Crystal  Space group  Case  Theory  Remark  Result
MnVS3  P-1  wavelength: 633, thickness: 10  r2SCAN meta-GGA  -  633 nm reflectivity 33 %; plasmonic figure of merit −ε′/ε″ at 633 nm 0.00; L* value 64; a* value 0.00; CIELAB b* -2; C*ab 2
tetragonal Cu8Be intermetallic  No. 139  -  r2SCAN meta-GGA  -  mean atomic volume 11.0 Å³ per atom
Sr6Nb2O11  P1  (001) surface  r2SCAN+rVV10  perhaps lowered by a distortion  surface energy per unit area 1.18 J/m2
orthorhombic Y4Ni3Zn intermetallic  No. 25  -  r2SCAN meta-GGA  -  mean atomic volume 20.8 Å³ per atom
orthorhombic gadolinium titanium oxide Gd2TiO5  No. 62  -  r2SCAN meta-GGA  without scattering by spins  κL along a at 300 K (BTE, r2SCAN) 5.25 W/m-K; component of the lattice thermal conductivity tensor along b at 300 K (DFT-r2SCAN, BTE) 9.37 W/m-K; c-axis lattice thermal conductivity at 300 K from the Boltzmann transport equation with r2SCAN 5.51 W/m-K; Tr(κL)/3 of the isotopically pure material at 300 K (BTE, r2SCAN functional) 6.76 W/m-K; κL along the highest-κ direction at 300 K (r2SCAN, BTE) 9.37 W/m-K
orthorhombic cesium sulfide Cs2S3  No. 36  -  r2SCAN+rVV10  -  formation energy from the elements -1.02 eV/atom
orthorhombic barium manganese telluride Ba2MnTe3  No. 62  -  r2SCAN meta-GGA  -  bulk modulus K 31 GPa
orthorhombic titanium tungsten molybdenum boride Ti3W2MoB4  No. 38  -  r2SCAN meta-GGA  -  mean atomic volume 11.4 Å³ per atom
rhombohedral Hf3Co8Ga intermetallic  No. 160  -  r2SCAN+DMFT at 600 K with a fixed double counting  with mostly assumed scattering  electronic thermal conductivity κe in the paramagnetic state at 600 K from DMFT 15.2 W/m-K
SiSe  Cmc21  temperature: 300, mass of: Se, mass: 127.6  Boltzmann equation in r2SCAN+D4, with Se's mass set to 127.6  -  r2SCAN Boltzmann-transport lattice thermal conductivity κ_lat at 300 K, averaged over x, y and z, with the mass of one element artificially changed 8.65 W/m-K; largest eigenvalue of κ_lat (r2SCAN, phonon BTE, T = 300 K, one element's mass altered) 12.50 W/m-K; smallest principal component of the lattice thermal conductivity tensor at 300 K from the Boltzmann transport equation with r²SCAN and a modified mass for one element 0.97 W/m-K; lattice thermal conductivity anisotropy κ_max/κ_min at 300 K with one element's mass changed (BTE, r2SCAN) 12.93; orientationally averaged lattice thermal conductivity κl at 300 K with monoisotopic elements and mass substitution on one species (Peierls–Boltzmann equation, r2SCAN) 8.99 W/m-K; mean fractional linewidth ⟨Γ/ω⟩ at T = 300 K from the phonon BTE (r2SCAN, one element assigned a different mass) 1.50 %
tetragonal Al2SeS2  No. 109  -  r2SCAN meta-GGA  -  density 2.66 g/cc; decomposition energy ΔEd (compound minus competing phases) -2 meV/atom; atomization energy per atom 4.29 eV/atom
arsenopyrite (FeAsS)  -  -  a photodiode's simulation (drift-diffusion, with HSE06's gap and AMSET on r2SCAN's bands)  -  PD bandwidth 1.08 GHz; η × f_3dB 1.08 GHz; saturation current density J_sat 134.6 A/cm²; quantum efficiency η at λ = 670 nm 100 %